crystal, space group, system, method, remark, result
orthorhombic palladium ditelluride, "Pnma, #62", "neutral carbon interstitial (Cᵢ), 24 atoms per supercell", GGA-PBEsol, -, electronic density of states near the Fermi level (within about 0.4 eV) 0.440 states/eV per atom
Fe6Co2PdNi3, P2/m, "Al substituting for Co, 1 in 4", WC, -, electronic density of states near the Fermi level (within about 0.4 eV) 0.875 states/eV per atom; spin polarization near the Fermi level -39.17 %; total spin magnetic moment of the cell 39.17 Bohr magnetons; largest on-site spin moment 2.598 Bohr magnetons
orthorhombic MgNi₂O₄, "Cmcm, #63", "germanium-for-nickel substitution (GeNi), 1 out of 12", GGA-PBEsol, -, electronic density of states near the Fermi level (within about 0.4 eV) 0.362 states/eV per atom; spin polarization near the Fermi level 10.60 %; total spin magnetic moment of the cell 11.56 Bohr magnetons; largest on-site spin moment 0.935 Bohr magnetons
trigonal TaMo₃S₇Se, "P3m1, #156", "phosphorus-for-sulfur substitution (PS) (site 3 of 7), 1 out of 28", HSE06+D3(BJ), -, electronic density of states near the Fermi level (within about 0.4 eV) 0.143 states/eV per atom
monoclinic Hf₃VS₄Se₄, "Pm, #6", -, r²SCAN, -, electronic density of states near the Fermi level (within about 0.4 eV) 0.288 states/eV per atom; spin polarization near the Fermi level 68.46 %
orthorhombic La₂Rh₄GaSn₃, "C222, #21", "bismuth-for-tin substitution (BiSn) (4-fold site), 1 out of 9", r²SCAN, -, electronic density of states near the Fermi level (within about 0.4 eV) 0.640 states/eV per atom
tetragonal Ni₂ZrGe₂, "I4/mmm, #139", "zinc-for-germanium substitution (ZnGe), 1 out of 10", GGA-PBEsol, -, electronic density of states near the Fermi level (within about 0.4 eV) 0.698 states/eV per atom
La2Sb, Pnma, -, r²SCAN, -, electronic density of states near the Fermi level (within about 0.4 eV) 1.032 states/eV per atom
orthorhombic W₂MoReS₈, "Imm2, #44", "antimony-for-tungsten substitution (SbW), 1 out of 4", SG4, "doubtful: the average over energy may be far from the value at the Fermi level itself, and can even change the other way", electronic density of states near the Fermi level (within about 0.4 eV) 0.372 states/eV per atom
MnRhCoGe, F-43m, "Ga substituting for Co, 25% Ga", r²SCAN, -, electronic density of states near the Fermi level (within about 0.4 eV) 0.298 states/eV per atom; spin polarization near the Fermi level 38.89 %; total spin magnetic moment of the cell 20.33 Bohr magnetons; largest on-site spin moment 3.711 Bohr magnetons
Ba4ZnIn2, I4/mmm, -, mBEEF, -, electronic density of states near the Fermi level (within about 0.4 eV) 0.903 states/eV per atom
hexagonal NbNi₂Al, "P6₃/mmc, #194", "neutral nickel-on-niobium antisite (NiNb), 32 atoms per supercell", MS0, -, electronic density of states near the Fermi level (within about 0.4 eV) 0.603 states/eV per atom
tetragonal Rb₂PdAgF₆, "I4/mmm, #139", "barium-for-rubidium substitution (BaRb), 1 out of 6", HSE, "doubtful: a missing or small moment may come from starting with too little spin, or none", electronic density of states near the Fermi level (within about 0.4 eV) 0.163 states/eV per atom
tetragonal Ag₃GaTe₄, "I4̄2m, #121", "selenium-for-tellurium substitution (SeTe), 1 out of 16", optPBE-vdW, -, electronic density of states near the Fermi level (within about 0.4 eV) 0.587 states/eV per atom
tetragonal CaMg₆Y, "P4/mmm, #123", -, r²SCAN, -, electronic density of states near the Fermi level (within about 0.4 eV) 0.686 states/eV per atom
orthorhombic VPd₄Cu₃, "Pmma, #51", "neutral vanadium-on-palladium antisite (site 1 of 2), 32 atoms per supercell", GAM, -, electronic density of states near the Fermi level (within about 0.4 eV) 0.776 states/eV per atom; spin polarization near the Fermi level 41.73 %; total spin magnetic moment of the cell 10.56 Bohr magnetons; largest on-site spin moment 1.872 Bohr magnetons
tetragonal Pt₄Cu₃, "I4/mmm, #139", "gallium-for-platinum substitution (GaPt) (site 1 of 2), 1 out of 20", GGA-PBEsol, -, electronic density of states near the Fermi level (within about 0.4 eV) 0.837 states/eV per atom
monoclinic YNiAu, "P2₁/c, #14", "indium-for-gold substitution (InAu), 1 out of 8", HISS, -, electronic density of states near the Fermi level (within about 0.4 eV) 0.457 states/eV per atom
tetragonal AgNi₅Te₈, "I4̄m2, #119", -, r2SCAN+rVV10, -, electronic density of states near the Fermi level (within about 0.4 eV) 0.620 states/eV per atom
tetragonal Ca₅GaGe₂, "I4/mcm, #140", "neutral germanium-on-gallium antisite (GeGa), 32 atoms per supercell", HSE, "doubtful: the average over energy may be far from the value at the Fermi level itself, and can even change the other way", electronic density of states near the Fermi level (within about 0.4 eV) 0.438 states/eV per atom
Pt3Cu2Al10, I4/mmm, "Zn substituting for Cu, 1 in 4", HSE, -, electronic density of states near the Fermi level (within about 0.4 eV) 0.311 states/eV per atom
tetragonal CaZr₂Pd₉, "P4/mmm, #123", "neutral palladium vacancy defect (VPd) (site 3 of 4), 24 atoms per supercell", optPBE-vdW, -, electronic density of states near the Fermi level (within about 0.4 eV) 0.341 states/eV per atom
orthorhombic Co₇Ni₅, "Pmm2, #25", "neutral cobalt vacancy defect (VCo) (site 2 of 5), 36 atoms per supercell", r²SCAN, -, electronic density of states near the Fermi level (within about 0.4 eV) 0.984 states/eV per atom; spin polarization near the Fermi level -73.82 %; total spin magnetic moment of the cell 47.46 Bohr magnetons; largest on-site spin moment 1.990 Bohr magnetons
tetragonal Pd₈Zn₂P, "P4/mmm, #123", "neutral palladium-on-zinc antisite (PdZn), 44 atoms per supercell", HSE, -, electronic density of states near the Fermi level (within about 0.4 eV) 0.391 states/eV per atom